calcium silver germanide CaAg2Ge2 (I4/mmm, #139), compare: mixture
functional: RPBE against the same mixture relaxed again
energy in RPBE above the mixture of its competing phases: -6 meV per atom